DFT results

AM05 gives Al4Ti3 (space group I4/mmm, No. 139) a density of states within about 0.2 eV of the Fermi level of 0.783 states/eV per atom.
WC gives NiPtIr2 (space group Cmcm, No. 63) (remark: doubtful: the average over energy may be far from the value at the Fermi level itself, and can even change the other way) a density of states within about 0.2 eV of the Fermi level of 1.384 states/eV per atom.
vdW-DF2 predicts that Sn4GeSiC2 (space group Pm, No. 6) has a density of states within about 0.2 eV of the Fermi level of 0.198 states/eV per atom.
LDA (VWN) predicts that Zn2MoTi2Zr (space group Cmmm, No. 65) ([001] axis strained uniaxially by +3%) has a density of states within about 0.2 eV of the Fermi level of 0.917 states/eV per atom.
DFT (PBEsol) predicts that Ni5Fe (space group Cmmm, No. 65) has a density of states within about 0.2 eV of the Fermi level of 0.969 states/eV per atom, a spin polarisation near the Fermi level of -67.11 % and a largest spin moment on one atom of 2.764 μB.
optB88-vdW gives Pt7Cu (space group Fm-3m) (+2% biaxial strain in the (001) plane) a density of states within about 0.2 eV of the Fermi level of 1.303 states/eV per atom.
DFT (r2SCAN) gives CuNiPdY3Si3 (space group P-6, No. 174) ((0001) biaxial strain, ε = +2.4%) a density of states within about 0.2 eV of the Fermi level of 0.295 states/eV per atom, an energy relative to the unstrained cell of 9.553 meV/atom and a mean in-plane stress, positive in tension of 3.576 GPa.
vdW-DF3-opt2 gives Sn2Ag3 (space group C2/m, No. 12) a density of states within about 0.2 eV of the Fermi level of 0.336 states/eV per atom.
DFT-LDA gives Cu5MnP (space group P4/mmm, No. 123) a density of states within about 0.2 eV of the Fermi level of 0.543 states/eV per atom, a spin polarisation near the Fermi level of -30.90 % and a largest spin moment on one atom of 3.439 μB.
DFT (PBEsol) predicts that Mg3TiRh4 (space group P4/mmm) (+3.6% uniaxial strain along [001], other dimensions held) has a density of states within about 0.2 eV of the Fermi level of 0.399 states/eV per atom and a uniaxial stress, positive in tension of 6.791 GPa.
WC predicts that Ga2Rh (space group P4/mmm, No. 123) has a density of states within about 0.2 eV of the Fermi level of 0.489 states/eV per atom and a mean Fermi velocity of 6.515 10⁵ m/s.
hybrid DFT (HSE06) predicts that Ni2Co2GeSi (space group P4mm, No. 99) has a density of states within about 0.2 eV of the Fermi level of 0.325 states/eV per atom, a spin polarisation near the Fermi level of 23.65 % and a largest spin moment on one atom of 1.836 μB.
hybrid DFT (HSE06) predicts that Zr2HfLuN4 (space group P2/m, No. 10) has a density of states within about 0.2 eV of the Fermi level of 0.232 states/eV per atom.
DFT (PBEsol) gives SnCdZn2Co2 (space group Amm2, No. 38) (keeping the Co2Zn2SnGe lattice) a density of states within about 0.2 eV of the Fermi level of 0.519 states/eV per atom.
DFT (r2SCAN) predicts that BaRuO3 (barium ruthenate) (space group P63mc, No. 186) has a density of states within about 0.2 eV of the Fermi level of 0.685 states/eV per atom.
PBEsol+SOC predicts that Pt2MnHf (space group P4/mmm, No. 123) has a density of states within about 0.2 eV of the Fermi level of 0.544 states/eV per atom, a largest spin moment on one atom of 2.916 μB and a largest orbital moment on one atom, in size of 0.024 μB.
DFT (PBEsol) predicts that CoGe2 (space group P42/mnm) has a density of states within about 0.2 eV of the Fermi level of 0.494 states/eV per atom, a shear modulus (Hill average) of 53.45 GPa, a Young's modulus (Hill average) of 140.1 GPa, an energy relative to the I4/mcm structure of 85.45 meV/atom and a Poisson's ratio (Hill average) of 0.310.
DFT-LDA gives Zn2Co3Si (space group P-3m1, No. 164) a density of states within about 0.2 eV of the Fermi level of 0.408 states/eV per atom.
WC gives Cu4NbHf3 (space group P4/mmm, No. 123) a density of states within about 0.2 eV of the Fermi level of 1.110 states/eV per atom and a spin polarisation near the Fermi level of 1.78 %.
r²SCAN+D3(BJ)-ATM predicts that SnGaYSi (space group P4/mmm, No. 123) ((110) biaxial strain, ε = +3%) has a density of states within about 0.2 eV of the Fermi level of 0.393 states/eV per atom, an energy relative to the unstrained cell of 16.20 meV/atom and a mean in-plane stress, positive in tension of 3.908 GPa.
DFT-LDA predicts that rock-salt hafnium nitride has a density of states within about 0.2 eV of the Fermi level of 0.292 states/eV per atom and a mean Fermi velocity of 11.26 10⁵ m/s.
WC predicts that Ni2PtTiSi4 (space group Pm, No. 6) ([001] axis strained uniaxially by -1%) has a density of states within about 0.2 eV of the Fermi level of 0.571 states/eV per atom, an energy relative to the unstrained cell of 0.460 meV/atom and a uniaxial stress, positive in tension of -1.120 GPa.
DFT-LDA gives Ag2BaAs2 (space group I4/mmm, No. 139) (at 4 gigapascals) a density of states within about 0.2 eV of the Fermi level of 0.390 states/eV per atom.
DFT (r2SCAN) predicts that Pd5Zr3 (space group P4/mmm, No. 123) has a density of states within about 0.2 eV of the Fermi level of 0.500 states/eV per atom.